DFT results

formula, symmetry, case, method, computed band gap [eV]
Ti4Ru3Ag, "Pmmm, #47", at the lattice parameters of Ti4Ru3Cu, HSE12s+SOC, 0.0
RbCd4P2Sb, R-3m, on the lattice of RbCd4P2As, rev-vdW-DF2, 0.0
FeNi3, "I4/mmm, #139", -, DFT (PBEsol), 0.0
HfSnPtSe6, "R3, #146", at 1.5 GPa, r2SCAN+D3(BJ), 0.7
kesterite Cu2ZnGeTe4, -, -0.5% equibiaxial strain in (001), hybrid DFT (HSE06), 0.7
Hg5STe4, "R3m, #160", -, HSE03+SOC, 0.0
B2PN, "P-4m2, #115", -, B3PW91, 1.9
CdMgSSe, "P-4m2, #115", -, DFT (r2SCAN), 2.2